DFT results

When a bilayer of PtSSe (Se-Pt-S from the bottom) on HfS2 in AbC CaB stacking (site letters run upward, cations lowercase and anions uppercase, layers constrained to equal in-plane lattice constants) is calculated with rev-vdW-DF2 (remark: not checked against measurements), the potential step (top vacuum minus bottom vacuum) is -605.6 mV.
We ran HSE06-D3(BJ) on r2SCAN+rVV10 geometries on a bilayer of ZrSSe (S-Zr-Se from the bottom) in AbC CaB stacking (anion positions in capital letters, lowest atomic plane first) (remark: not checked against measurements) and found that its potential step (top vacuum minus bottom vacuum) is -121.6 mV.
When a bilayer of GaSe-type GaInSe2 (Se-Ga-In-Se from the bottom) on ZrSe2 in AbC BaaB stacking (site letters run upward, cations lowercase and anions uppercase, layers constrained to equal in-plane lattice constants) is calculated with HSE06-D3(BJ) on r2SCAN+rVV10 geometries (remark: not checked against measurements), the potential step (top vacuum minus bottom vacuum) is -335.1 mV.
We ran optB86b-vdW on a PtSSe/PtSe2 van der Waals bilayer in AbC CbA stacking, upper PtSSe layer with Se facing PtSe2, S facing vacuum and Pt in between (site letters run upward, cations lowercase and anions uppercase, layers constrained to equal in-plane lattice constants) (remark: not checked against measurements) and found that its potential step (top vacuum minus bottom vacuum) is -708.3 mV.
We ran HSE06-D3(BJ) on r2SCAN+rVV10 geometries on a 6-layer stack of BN in Ab Bc Ca Ab Ca Bc stacking (anion positions in capital letters, lowest atomic plane first) (remark: not checked against measurements) and found that its potential step (top vacuum minus bottom vacuum) is 118.8 mV and its perpendicular 2D polarization P⊥ (positive from bottom to top) is 1.052 pC/m.
When a bilayer of PtSSe (Se-Pt-S from the bottom) on SnS2 in AbC CaB stacking (site letters run upward, cations lowercase and anions uppercase, layers constrained to equal in-plane lattice constants) is calculated with rev-vdW-DF2 (remark: not checked against measurements), the potential step (top vacuum minus bottom vacuum) is -762.8 mV.
We ran optB86b-vdW on a bilayer of GaSe-type Ga2SSe (S-Ga-Ga-Se from the bottom) on ZrS2 in AbC CaaC stacking (site letters run upward, cations lowercase and anions uppercase, layers constrained to equal in-plane lattice constants) (remark: not checked against measurements) and found that its potential step (top vacuum minus bottom vacuum) is 402.7 mV.
When a bilayer of BiTeI (Te-Bi-I from the bottom) on BiTeI (I-Bi-Te from the bottom) in AcB CaB stacking (anion positions in capital letters, lowest atomic plane first) is calculated with rev-vdW-DF2 (remark: not checked against measurements), the potential step (top vacuum minus bottom vacuum) is -50.4 mV, the interlayer shear mode of rigid layers is 14.0 cm^-1, the interlayer breathing mode of rigid layers is 22.6 cm^-1 and the avg. ESP at upper-layer atoms minus avg. ESP at lower-layer atoms is -47.3 mV.
We ran rev-vdW-DF2 on a bilayer of GaSe-type Ga2SSe (S-Ga-Ga-Se from the bottom) in AbbA BccB stacking (anion positions in capital letters, lowest atomic plane first) (remark: not checked against measurements) and found that its potential step (top vacuum minus bottom vacuum) is 473.7 mV, its interlayer shear mode of rigid layers is 14.8 cm^-1 and its interlayer breathing mode of rigid layers is 26.9 cm^-1.
When a bilayer of α-In2Se3-type Ga2Te3 (fourfold side down) in AbBcA AbBcA stacking (anion positions in capital letters, lowest atomic plane first) is calculated with optB86b-vdW (remark: not checked against measurements; rough, as the gap is nearly or fully closed; a layer's own planes slip at some shifts, so it may keep its form only by symmetry), the potential step (top vacuum minus bottom vacuum) is -865.0 mV.
We ran optB86b-vdW on a ZrSSe/ZrSe2 van der Waals bilayer in AbC BcA stacking, upper ZrSSe layer with Se facing ZrSe2, S facing vacuum and Zr in between (site letters run upward, cations lowercase and anions uppercase, layers constrained to equal in-plane lattice constants) (remark: not checked against measurements) and found that its potential step (top vacuum minus bottom vacuum) is 44.0 mV, its interlayer shear mode of rigid layers is 10.2 cm^-1 and its interlayer breathing mode of rigid layers is 32.5 cm^-1.
We ran optB86b-vdW on an AP-stacked CdI2-type ZnBr2-on-ZrSe2 bilayer in the AbC BaC registry (site letters run upward, cations lowercase and anions uppercase, layers constrained to equal in-plane lattice constants) (remark: not checked against measurements) and found that its potential step (top vacuum minus bottom vacuum) is 61.3 mV, its interlayer shear mode of rigid layers is 12.1 cm^-1 and its interlayer breathing mode of rigid layers is 29.7 cm^-1.
We ran HSE06-D3(BJ) on r2SCAN+rVV10 geometries on AbA BcB-stacked Janus bilayer WSSe (S-W-Se/Se-W-S) (under -2% biaxial strain, stacking listed bottom to top, anions in uppercase) (remark: not checked against measurements) and found that its potential step (top vacuum minus bottom vacuum) is -26.8 mV.